CdClHHgS3Zn (space group P-1) was studied in HSE06+D3, where its calculated band gap equals 2.5 eV.
monoclinic O2W (100) (space group P21/c) was studied in r2SCAN+U, where its ionization energy equals 4.7 eV.